DFT results

MnFeGa2 (P4/mmm) / r²SCAN / calculated bandgap: 0.00 eV
Zn2GeS4 (I-4) / HSE06 / minimum vertical separation between the two lowest conduction bands near the CBM (HSE06, up to 5 eV): 0.82 eV / HSE06 max(⟨m_e*⟩, ⟨m_h*⟩): 0.893 m_e
β-silver selenide (101) / r²SCAN / E_surf: 0.35 J/m^2
MgNi3Si2 (P6/mmm) / r²SCAN (remark: the magnetic order is undecided) / net spin moment: 0.04 μ_B/atom
Na2O (Fm-3m), (111) surface / r²SCAN / VBM depth below vacuum: 3.16 eV
Zr2Fe3Si (P63/mmc) / r²SCAN / G: 100 GPa / Young's modulus of elasticity: 245 GPa
Mg2GeSiN4 (I-42m) / r²SCAN / incompressibility: 182 GPa
Ti2V(PO4)3 (R3c) / r2SCAN+U / ΔE_f: -2.77 eV/atom